- Ru(0001) with a quarter monolayer of atomic oxygen adsorbed at hcp hollows in a (2×2) arrangement, C atom (bonded to H, O and C, and to Ru of the surface) of intact adsorbed butanal, coverage 0.99 per nm²: PBEsol ΔSCF on r²SCAN+rVV10 geometries (remark: its lab check passed, but had no case like this) BE(C 1s) relative to the Fermi edge with single-line experimental calibration 284.69 eV
- amorphous SiO₂ with 4.1 OH groups/nm², C atom (in a molecule with no bond to the surface; bonded to H and 2 C; one of 2 alike) of intact adsorbed pyrrole, coverage 0.69 per nm²: PBEsol ΔSCF on r²SCAN+rVV10 geometries (remark: its lab check passed, but had no case like this; one small patch, and a learned potential made the glass; the surface is metastable, as it has a lower form) C 1s XPS peak position on a binding-energy scale zeroed at the adsorbate-free surface's vacuum level and calibrated with one measured line 290.10 eV
- amorphous HfO₂ with 6.7 OH groups/nm², C atom (in C3H9Si; bonded to 3 H and Si; one of 3 alike) of the adsorbed product of the step O-H* + SiMe3(NMe2) → O-SiMe3* + HNMe2, coverage 0.84 per nm²: PBEsol ΔSCF on r²SCAN+rVV10 geometries (remark: its lab check passed, but had no case like this; one small patch, and a learned potential made the glass; the product may have lower forms) C 1s XPS peak position on a binding-energy scale zeroed at the adsorbate-free surface's vacuum level and calibrated with one measured line 288.51 eV
- bare Mo(110), C atom (in C5H15N2Si; bonded to 3 H and Si) of reacted SiMe2(NMe2)2 (split into C5H15N2Si (on Mo) and CH3 (on Mo)), coverage 0.89 per nm²: PBEsol ΔSCF on r²SCAN+rVV10 geometries (remark: its lab check passed, but had no case like this; other products may be lower) BE(C 1s) relative to the Fermi edge with single-line experimental calibration 284.00 eV
- silicon (100) surface (2×1) whose dimers each carry one hydrogen atom and one OH group, with all the groups on the same side of the row, C atom (in a molecule with no bond to the surface; bonded to 3 H and N; one of 2 alike) of intact adsorbed SiMe3(NMe2), coverage 0.85 per nm²: r²SCAN ΔSCF on r²SCAN+rVV10 geometries (remark: its lab check passed, but had no case like this) C 1s XPS peak position on a binding-energy scale zeroed at the adsorbate-free surface's vacuum level and calibrated with one measured line 290.37 eV